HSE06 on r2SCAN geometries run on amorphous InGaZnO4 of low density (5.53 g/cm³), Ga atom (bonded to 4 O; 3.94 Å from the defect) at an O vacancy holding one H (charge +1; as H on metal; the missing O was bonded to 2 In and 1 Zn; nearest metals In at 2.1 Å, In at 2.1 Å, Zn at 2.7 Å, Zn at 3.6 Å and Zn at 3.6 Å) (remark: such values missed their lab check; a learned potential made the glass) finished: quadrupole coupling C_Q of ⁷¹Ga = -25.1 MHz
rev-vdW-DF2 run on an adlayer of CH on Si-terminated tetragonal MoSi2(112), 1.24 nm² cell (remark: not checked against measurements; the surface itself rearranges) finished: mean formation energy per adsorbate (4.8 per nm², against CH4(g) and H2(g)) = 1.04 eV, mean formation energy per adsorbate (6.5 per nm², against CH4(g) and H2(g)) = 1.08 eV, mean formation energy per adsorbate (8.1 per nm², against CH4(g) and H2(g)) = 1.14 eV, mean formation energy per adsorbate (10.5 per nm², against CH4(g) and H2(g)) = 1.32 eV, mean formation energy per adsorbate (12.1 per nm², against CH4(g) and H2(g)) = 1.53 eV